Simulation summary

When the gas-phase dissociative ionization e⁻ + PF2Br → PFBr + F⁺ + 2 e⁻ is calculated with ωB97M-V//ωB97X-D3(BJ) (remark: not checked against measurements), the thermochemical threshold energy at 0 K is 22.73 eV.
We ran PBE0-D3(BJ)//ωB97X-D3(BJ) on the gas-phase dissociative ionization e⁻ + AlCl2Br → AlClBr⁺ + Cl + 2 e⁻ (remark: not checked against measurements) and found that its thermochemical threshold energy at 0 K is 12.57 eV.
We ran ωB97M-V//ωB97X-D3(BJ) on the gas-phase ion-pair formation e⁻ + GeH2(OMe) → GeH(OMe)⁺ + H⁻ + e⁻ (remark: not checked against measurements) and found that its thermochemical threshold energy at 0 K is 9.70 eV.
When the gas-phase dissociative electron attachment e⁻ + WCp(CO)(NO) → WCp(CO) + NO⁻ is calculated with ωB97M-V//ωB97X-D3(BJ) (remark: not checked against measurements; the double hybrid and the other functionals disagree; a ground state's spin is unsure), the thermochemical threshold energy at 0 K is 3.48 eV.
When the gas-phase dissociative ionization e⁻ + MnCp(NH2) → MnCp + NH2⁺ + 2 e⁻ is calculated with B2GP-PLYP-D3(BJ)//ωB97X-D3(BJ) (remark: not checked against measurements), the thermochemical threshold energy at 0 K is 14.32 eV.
When the gas-phase dissociative ionization e⁻ + GeH2Br → GeHBr + H⁺ + 2 e⁻ is calculated with CCSD(T)//ωB97X-D3(BJ) (remark: not checked against measurements), the thermochemical threshold energy at 0 K is 15.52 eV.
When Cl⁻ production by DEA to gas-phase SbCl2(SH) with SbCl(SH) as the neutral fragment is calculated with B2GP-PLYP-D3(BJ)//ωB97X-D3(BJ) (remark: not checked against measurements), the thermochemical threshold energy at 0 K is -0.20 eV.
When the gas-phase dissociative electron attachment e⁻ + SnH2(PMe3) → SnH(PMe3) + H⁻ is calculated with ωB97M-V//ωB97X-D3(BJ) (remark: not checked against measurements), the thermochemical threshold energy at 0 K is 1.95 eV.
When the gas-phase ion-pair formation e⁻ + SiMe3(NHtBu) → SiMe2(NHtBu)⁺ + CH3⁻ + e⁻ is calculated with PBE0-D3(BJ)//ωB97X-D3(BJ) (remark: not checked against measurements), the thermochemical threshold energy at 0 K is 9.24 eV.
When the gas-phase ion-pair formation e⁻ + ZrCl3(NEt2) → ZrCl3⁻ + NEt2⁺ (rearranged) + e⁻ is calculated with B2GP-PLYP-D3(BJ)//ωB97X-D3(BJ) (remark: not checked against measurements; a ground state's spin is unsure; spin-contaminated), the thermochemical threshold energy at 0 K is 7.81 eV.
When the gas-phase dissociative ionization e⁻ + RuF(CO)4 → Ru(CO)4⁺ + F + 2 e⁻ is calculated with ωB97M-V//ωB97X-D3(BJ) (remark: not checked against measurements), the thermochemical threshold energy at 0 K is 10.73 eV.
We ran r2SCAN-D4//ωB97X-D3(BJ) on the gas-phase dissociative ionization e⁻ + B(OiPr) → B⁺ + OiPr + 2 e⁻ (remark: not checked against measurements) and found that its thermochemical threshold energy at 0 K is 14.90 eV.
When the polar dissociation of an isolated Ru(O)H molecule to RuO⁺ and H⁻ by electron impact is calculated with CCSD(T)//ωB97X-D3(BJ) (remark: not checked against measurements; some of this molecule's thresholds have a large triples correction; a ground state's spin is unsure; spin-contaminated), the thermochemical threshold energy at 0 K is 10.58 eV.
We ran PBE0-D3(BJ)//ωB97X-D3(BJ) on the gas-phase dissociative electron attachment e⁻ + CF2CFCF2 → C2F3 + CF2⁻ (parent molecule: pentafluoroallyl radical) (remark: not checked against measurements) and found that its thermochemical threshold energy at 0 K is 3.25 eV.
We ran ωB97M-V//ωB97X-D3(BJ) on F⁻ production by DEA to gas-phase CH2FCHF with C2H3F as the neutral fragment (parent molecule: 1,2-difluoroethyl radical) (remark: not checked against measurements) and found that its thermochemical threshold energy at 0 K is -1.36 eV.
When the gas-phase dissociative ionization e⁻ + ReH → Re + H⁺ + 2 e⁻ is calculated with B2GP-PLYP-D3(BJ)//ωB97X-D3(BJ) (remark: not checked against measurements), the thermochemical threshold energy at 0 K is 15.61 eV.
We ran r2SCAN-D4//ωB97X-D3(BJ) on dissociative electron capture by gaseous TiF3(NH3) to form the TiF3⁻ anion and neutral NH3 (remark: not checked against measurements) and found that its thermochemical threshold energy at 0 K is 0.00 eV.
When the gas-phase dissociative electron attachment e⁻ + MoCl5(NHtBu) → MoCl4(NHtBu) + Cl⁻ is calculated with r2SCAN-D4//ωB97X-D3(BJ) (remark: not checked against measurements; the neutral has a lower form), the thermochemical threshold energy at 0 K is -2.04 eV.
When the gas-phase dissociative ionization e⁻ + In(allyl)Me → In(allyl) + CH3⁺ + 2 e⁻ is calculated with PBE0-D3(BJ)//ωB97X-D3(BJ) (remark: not checked against measurements; a structure keeps a stray imaginary mode), the thermochemical threshold energy at 0 K is 10.83 eV.
When the gas-phase dissociative electron attachment e⁻ + InMe(OH2) → In(OH2)⁻ (as loosely held pieces) + CH3 is calculated with CCSD(T)//ωB97X-D3(BJ) (remark: not checked against measurements), the thermochemical threshold energy at 0 K is 1.80 eV.
We ran B2GP-PLYP-D3(BJ)//ωB97X-D3(BJ) on the gas-phase dissociative electron attachment e⁻ + SnMe3(OPh) → SnMe2(OPh) + CH3⁻ (remark: not checked against measurements) and found that its thermochemical threshold energy at 0 K is 2.92 eV.
We ran r2SCAN-D4//ωB97X-D3(BJ) on the gas-phase reaction e + Co(CO)(NO) → CO⁺ + Co(NO) + 2e (remark: not checked against measurements; a ground state's spin is unsure; lacks the spin-orbit correction) and found that its thermochemical threshold energy at 0 K is 16.24 eV.
When the gas-phase ion-pair formation e⁻ + IrCl2 → IrCl⁺ + Cl⁻ + e⁻ is calculated with PBE0-D3(BJ)//ωB97X-D3(BJ) (remark: not checked against measurements), the thermochemical threshold energy at 0 K is 9.46 eV.
We ran ωB97M-V//ωB97X-D3(BJ) on the gas-phase dissociative electron attachment e⁻ + ZnH(iPr) → Zn(iPr) + H⁻ (remark: not checked against measurements) and found that its thermochemical threshold energy at 0 K is 2.51 eV.
We ran B2GP-PLYP-D3(BJ)//ωB97X-D3(BJ) on the polar dissociation of an isolated VOCl2 molecule to VCl2⁺ and O⁻ by electron impact (remark: not checked against measurements) and found that its thermochemical threshold energy at 0 K is 13.84 eV.
When the gas-phase dissociative electron attachment e⁻ + GeMe3(OSiH3) → GeMe3 + SiH3O⁻ is calculated with ωB97M-V//ωB97X-D3(BJ) (remark: not checked against measurements), the thermochemical threshold energy at 0 K is 1.63 eV.
We ran r2SCAN-D4//ωB97X-D3(BJ) on the reaction Ga(SiCl3)Cl2(g) + e⁻ → GaCl2(g) + SiCl3⁻(g) (remark: not checked against measurements) and found that its thermochemical threshold energy at 0 K is -0.04 eV.
When the gas-phase dissociative electron attachment e⁻ + As(OH)3 → As(OH)2 + OH⁻ is calculated with ωB97M-V//ωB97X-D3(BJ) (remark: not checked against measurements), the thermochemical threshold energy at 0 K is 2.19 eV.
When Cl⁻ production by DEA to gas-phase IrFCl with IrF as the neutral fragment is calculated with CCSD(T)//ωB97X-D3(BJ) (remark: not checked against measurements; includes a large, rough spin-orbit shift), the thermochemical threshold energy at 0 K is 0.59 eV.
We ran PBE0-D3(BJ)//ωB97X-D3(BJ) on the gas-phase dissociative electron attachment e⁻ + Ti(MeCp)Br3 → Ti(MeCp)Br2 + Br⁻ (remark: not checked against measurements) and found that its thermochemical threshold energy at 0 K is -0.30 eV.
When the gas-phase dissociative electron attachment e⁻ + ReO(NMe2) → Re(NMe2) + O⁻ is calculated with CCSD(T)//ωB97X-D3(BJ) (remark: not checked against measurements; some of this molecule's thresholds have a large triples correction), the thermochemical threshold energy at 0 K is 5.53 eV.
We ran ωB97M-V//ωB97X-D3(BJ) on the gas-phase EI fragmentation pathway CH2FCH2 + e⁻ → CH2FCH + H⁺ + 2e⁻ (parent molecule: 2-fluoroethyl radical) (remark: not checked against measurements; a ground state's spin is unsure) and found that its thermochemical threshold energy at 0 K is 18.10 eV.